First-principles data

When MgBeZn₂Se₄ [Ama2] is calculated with HSE06, the crystallographic density Dx is 4.493 g/cm3, the mean NN distance is 2.341 Å, the a-axis length is 7.927 Å, the lattice parameter b is 7.933 Å and the unit-cell parameter c is 11.28 Å.
When Sn3S2SeTe3 [R3] is calculated with r²SCAN+D3(BJ), the crystallographic density Dx is 5.769 g/cm3, the mean NN distance is 2.740 Å, the a-axis length is 6.790 Å and the mean bond length between the Sn site and its 6 nearest neighbours is 2.792 Å.
We ran r2SCAN on Zn4CdS3Se2 [R3m] and found that its crystallographic density Dx is 5.781 g/cm3, its mean NN distance is 2.590 Å, its a-axis length is 3.697 Å, its unit-cell parameter c is 45.73 Å and its mean bond length between the Zn site and its 6 nearest neighbours is 2.593 Å.
When Ta4HfSSe9 [R3m] is calculated with r²SCAN+rVV10, the crystallographic density Dx is 8.098 g/cm3, the mean NN distance is 2.594 Å, the a-axis length is 3.477 Å, the unit-cell parameter c is 96.65 Å and the mean bond length between the Hf site and its 6 nearest neighbours is 2.638 Å.